Within GGA-PBEsol, a neutral vacant O site (Va_O) (site 1 of 2) in Li2TaNbO6 (#146) (40-atom supercell, referenced to the pure elements) is found to have an E_f of 6.35 eV.
Neutral Li at an interstitial site (Li_i) in TiSiN2O (#9) (30-atom supercell, referenced to the pure elements) was studied in SevenNet-0+D3(BJ) (machine-learned potential), where its E_f equals -1.54 eV.